Computed values

| formula | space group | theory | result |
|---|---|---|---|
| rock-salt scandium nitride | - | r2SCAN | G_VRH 169.4 GPa; Young's modulus (Voigt–Reuss–Hill average) 402.2 GPa; C11 419.8 GPa; C12 111.3 GPa; C44 180.3 GPa; Poisson's ratio from the Hill-averaged bulk and shear moduli 0.187 |
| InGaAl2O6 | No. 8 | LDA | Ga–neighbour distance averaged over the 4 closest atoms 1.889 angstrom; In–neighbour distance averaged over the 4 closest atoms 2.013 angstrom |